Simulation summary

When tetrakis(dimethylamido)hafnium adsorbed on a full inhibitor layer of acetic acid (bound by AcOH + OH* → C2H3O2* + H2O; 3.4 per nm²) on amorphous SiO2 with 4.1 OH per nm² (1.45 nm² cell, gas at 10 Pa) is calculated with transition-state theory on ωB97M-V//r2SCAN+rVV10 (remark: not checked against measurements; one patch of a glass that a learned potential made; the slab has a lower form; with estimated vibrations), the log10 θ_mol,eq (fractional, non-reactive) at 250 °C is -7.9.